α-cristobalite SiO<sub>2</sub>(101) with 2.4 -OSi(CH3)3 nm⁻² and 2.4 OH nm⁻², etch step (*O)Si(CH3)3 + HF(g) + NH3(g) → *OH + NH3(g) + SiF(CH3)3(g) (HF breaking the last Si-O back bond, with NH3 as the proton's relay), in-plane supercell area: 1.63 nm2; ωB97M-V//r²SCAN+rVV10 (remark: not checked against measurements; a proton is already shared or passed in the adsorbed state); total binding energy of the two co-adsorbed molecules before reaction (negative if bound) -1.35 eV